PBEsol run on α-beryllium monoxide, Ge diffusing interstitially, path: the lowest for long-range travel within one plane, charge 0 (remark: a rival form or path lies close; not checked against measurements) finished: lowest principal value of the saddle's elastic dipole less the ground state's orientation average (positive if it expands the crystal) = -10.1 eV, middle principal value of the saddle's elastic dipole less the ground state's orientation average (positive if it expands the crystal) = 10.3 eV, highest principal value of the saddle's elastic dipole less the ground state's orientation average (positive if it expands the crystal) = 14.0 eV
HSE06 run on α-aluminum(III) oxide in R-3c, C diffusing interstitially, path: the lowest for long-range travel, charge +4 (remark: depends on the cell's size; a rival form or path lies close; not checked against measurements) finished: lowest principal value of the saddle's elastic dipole less the ground state's orientation average (positive if it expands the crystal) = -7.8 eV, middle principal value of the saddle's elastic dipole less the ground state's orientation average (positive if it expands the crystal) = 6.0 eV, highest principal value of the saddle's elastic dipole less the ground state's orientation average (positive if it expands the crystal) = 22.6 eV
HSE06 run on rhombohedral perovskite lanthanum aluminium oxide, diffusion of the S_O-V_O complex, path: the lowest for long-range travel, charge +2 (remark: rough, as the host's stress is far from linear; a rival form or path lies close; an unconfirmed saddle; not checked against measurements) finished: lowest principal value of the saddle's elastic dipole less the ground state's orientation average (positive if it expands the crystal) = -13.6 eV, middle principal value of the saddle's elastic dipole less the ground state's orientation average (positive if it expands the crystal) = 7.8 eV, highest principal value of the saddle's elastic dipole less the ground state's orientation average (positive if it expands the crystal) = 14.1 eV
PBEsol run on calcium difluoride (CaF2) in Fm-3m, Au diffusing interstitially, path: the lowest for long-range travel, charge +1 (remark: not checked against measurements) finished: lowest principal value of the saddle's elastic dipole less the ground state's orientation average (positive if it expands the crystal) = -1.7 eV, middle principal value of the saddle's elastic dipole less the ground state's orientation average (positive if it expands the crystal) = 7.7 eV, highest principal value of the saddle's elastic dipole less the ground state's orientation average (positive if it expands the crystal) = 9.0 eV
PBEsol run on rutile GeO2 in P42/mnm, Sn migration by the interstitial mechanism, path: the lowest for long-range travel along one line, charge +4 (remark: not checked against measurements) finished: lowest principal value of the saddle's elastic dipole less the ground state's orientation average (positive if it expands the crystal) = -9.7 eV, middle principal value of the saddle's elastic dipole less the ground state's orientation average (positive if it expands the crystal) = -6.0 eV, highest principal value of the saddle's elastic dipole less the ground state's orientation average (positive if it expands the crystal) = 11.2 eV
r²SCAN run on sinoite (disilicon dinitride oxide), Pd diffusing interstitially, path: the lowest for long-range travel along one line, charge +1 (remark: a rival form or path lies close; the supercell may bias an open shell's anisotropy; not checked against measurements) finished: lowest principal value of the saddle's elastic dipole less the ground state's orientation average (positive if it expands the crystal) = 1.9 eV, middle principal value of the saddle's elastic dipole less the ground state's orientation average (positive if it expands the crystal) = 2.9 eV, highest principal value of the saddle's elastic dipole less the ground state's orientation average (positive if it expands the crystal) = 8.1 eV
HSE06 run on zinc-blende gallium monophosphide, Au diffusing interstitially, path: the lowest for long-range travel, charge +1 (remark: a rival form or path lies close; not checked against measurements) finished: lowest principal value of the saddle's elastic dipole less the ground state's orientation average (positive if it expands the crystal) = -5.5 eV, middle principal value of the saddle's elastic dipole less the ground state's orientation average (positive if it expands the crystal) = -2.2 eV, highest principal value of the saddle's elastic dipole less the ground state's orientation average (positive if it expands the crystal) = 5.7 eV
PBEsol run on anatase TiO2 in I41/amd, Hf migration by the interstitial mechanism, path: the lowest for long-range travel, charge +4 (remark: not checked against measurements) finished: lowest principal value of the saddle's elastic dipole less the ground state's orientation average (positive if it expands the crystal) = -12.6 eV, middle principal value of the saddle's elastic dipole less the ground state's orientation average (positive if it expands the crystal) = -2.2 eV, highest principal value of the saddle's elastic dipole less the ground state's orientation average (positive if it expands the crystal) = 5.3 eV
r²SCAN run on rock-salt zirconium(III) nitride in Fm-3m, diffusion of the Pd_Zr-V_Zr complex, path: the lowest for long-range travel (remark: a rival form or path lies close; not checked against measurements) finished: lowest principal value of the saddle's elastic dipole less the ground state's orientation average (positive if it expands the crystal) = -3.4 eV, middle principal value of the saddle's elastic dipole less the ground state's orientation average (positive if it expands the crystal) = 5.4 eV, highest principal value of the saddle's elastic dipole less the ground state's orientation average (positive if it expands the crystal) = 17.3 eV
r²SCAN run on B3 aluminium arsenide, Ga diffusing interstitially, path: the lowest for long-range travel, charge +1 (remark: not checked against measurements) finished: lowest principal value of the saddle's elastic dipole less the ground state's orientation average (positive if it expands the crystal) = -3.6 eV, middle principal value of the saddle's elastic dipole less the ground state's orientation average (positive if it expands the crystal) = 0.5 eV, highest principal value of the saddle's elastic dipole less the ground state's orientation average (positive if it expands the crystal) = 15.1 eV
r²SCAN run on bcc columbium, diffusion of the Pd_Nb-V_Nb complex, path: the lowest for long-range travel (remark: an unconfirmed saddle; the same calculation in PBEsol missed its lab check) finished: lowest principal value of the saddle's elastic dipole less the ground state's orientation average (positive if it expands the crystal) = -5.0 eV, middle principal value of the saddle's elastic dipole less the ground state's orientation average (positive if it expands the crystal) = 4.0 eV, highest principal value of the saddle's elastic dipole less the ground state's orientation average (positive if it expands the crystal) = 4.0 eV
r²SCAN run on cubic yttrium sesquioxide, diffusion of the Zr_Y-V_Y complex, path: the lowest for long-range travel, charge -2 (remark: a rival form or path lies close; not checked against measurements) finished: lowest principal value of the saddle's elastic dipole less the ground state's orientation average (positive if it expands the crystal) = -5.5 eV, middle principal value of the saddle's elastic dipole less the ground state's orientation average (positive if it expands the crystal) = 5.3 eV, highest principal value of the saddle's elastic dipole less the ground state's orientation average (positive if it expands the crystal) = 15.5 eV